First-principles data

Ruddlesden-Popper Sr2IrO4
functional: r2SCAN
ρ_calc: 7.38 g/cc
formation energy with respect to competing phases: 7 meV per atom
cohesive energy (E_coh): 5.35 eV per atom
electronic DOS g(EF): 0.33 per eV per atom

LiZr3N4 in I4/mmm, No. 139
functional: r2SCAN
ρ_calc: 6.05 g/cc
cohesive energy (E_coh): 6.48 eV per atom
electronic DOS g(EF): 0.142 per eV per atom

In2BiP in I-42d
functional: r2SCAN+rVV10
ρ_calc: 6.29 g/cc
formation energy with respect to competing phases: 37 meV per atom
cohesive energy (E_coh): 3.01 eV per atom
electronic DOS g(EF): 0.00 per eV per atom

SrCo4O8 in R-3m, No. 166
functional: r2SCAN
ρ_calc: 4.75 g/cc
formation energy with respect to competing phases: 8 meV per atom
cohesive energy (E_coh): 4.93 eV per atom

CaCu6Ge2 in P4/mmm, No. 123
functional: r2SCAN+rVV10
ρ_calc: 7.19 g/cc
formation energy with respect to competing phases: 51 meV per atom
cohesive energy (E_coh): 4.09 eV per atom
electronic DOS g(EF): 0.28 per eV per atom

cubic perovskite CaZrO3
functional: r2SCAN
ρ_calc: 4.28 g/cc
formation energy with respect to competing phases: 198 meV per atom
cohesive energy (E_coh): 6.66 eV per atom
observed: CaZrO3 (perovskite type, Pnma): density 4.621 g/cm³ (X-ray cell volume)

TaIrTe4 in P2/m
functional: r2SCAN+rVV10
ρ_calc: 8.87 g/cc
cohesive energy (E_coh): 4.57 eV per atom
electronic DOS g(EF): 0.237 per eV per atom

Ba4PtO6 in R-3c, No. 167
functional: r2SCAN
ρ_calc: 7.25 g/cc
formation energy with respect to competing phases: -27 meV per atom
cohesive energy (E_coh): 5.17 eV per atom

Zr3Ti2Ga3 in P63/mcm, No. 193
functional: r2SCAN
ρ_calc: 6.43 g/cc
formation energy with respect to competing phases: -8 meV per atom
cohesive energy (E_coh): 4.96 eV per atom
electronic DOS g(EF): 0.62 per eV per atom

Ca2Bi2Se5 in P-3m1, No. 164
functional: r2SCAN
ρ_calc: 5.76 g/cc
formation energy with respect to competing phases: 14 meV per atom
cohesive energy (E_coh): 3.63 eV per atom

Ag26CrF27 in Fm-3m, No. 225
functional: r2SCAN
ρ_calc: 6.99 g/cc
formation energy with respect to competing phases: 47 meV per atom
cohesive energy (E_coh): 3.10 eV per atom
electronic DOS g(EF): 0.06 per eV per atom

Ti5Rh6In in P-3m1
functional: r2SCAN+rVV10
ρ_calc: 8.94 g/cc
formation energy with respect to competing phases: 23 meV per atom
cohesive energy (E_coh): 5.95 eV per atom
electronic DOS g(EF): 1.03 per eV per atom

GeF2 in P212121, No. 19
functional: r2SCAN
ρ_calc: 3.75 g/cc
formation energy with respect to competing phases: 12 meV per atom
cohesive energy (E_coh): 4.05 eV per atom
observed: density 3.64 g/cm³ (orthorhombic, 298 K), cohesive energy 4.19 eV per atom (heats of formation)

AgBi5Nb4O18 in Cm, No. 8
functional: r2SCAN
ρ_calc: 7.87 g/cc
formation energy with respect to competing phases: 10 meV per atom
cohesive energy (E_coh): 5.35 eV per atom

Sr3Rh8B6 in Fmmm, No. 69
functional: r2SCAN
ρ_calc: 8.05 g/cc
formation energy with respect to competing phases: -2 meV per atom
cohesive energy (E_coh): 5.69 eV per atom
electronic DOS g(EF): 0.27 per eV per atom

TmCoSi in Pnma, No. 62
functional: r2SCAN
ρ_calc: 8.85 g/cc
formation energy with respect to competing phases: 9 meV per atom
electronic DOS g(EF): 0.63 per eV per atom